DFT results

formula & space group & method & result \\
\hline
Fe$_{5}$Ru & C2/m, no. 12 & DFT (r2SCAN) & density 8.654 g/cm³; mean distance to the nearest neighbour 2.491 Å; lattice constant a 9.233 Å; lattice constant b 2.868 Å; lattice constant c 5.816 Å; β of the conventional cell 108.6 ° \\
IrNiSi$_{2}$ & Pmc2$_{1}$, no. 26 & DFT (r2SCAN) & density 9.723 g/cm³; mean distance to the nearest neighbour 2.325 Å; lattice constant a 3.291 Å; lattice constant b 5.920 Å; lattice constant c 5.384 Å; mean distance from the Ir site to its 6 nearest neighbours 2.450 Å \\